crystal  space group  case  method  ⁶⁹Ga quadrupole coupling constant [MHz]  electric field gradient asymmetry parameter  N↑ − N↓ in the atom's Voronoi cell [electrons]  integrated s spin density inside the atomic PAW sphere [electrons]  l = 1 component of the spin population in the atom's PAW sphere [electrons]
wurtzite GaN  P63mc  Cd_Ga–As_N pair, charge 0, spin 1/2, about Cs symmetry, nucleus: Ga with 4 N at 1.91 to 1.97 Å, 3.31 Å from the atom with the most spin  HSE06  -10.6  0.09  -0.001  -0.001  -0.001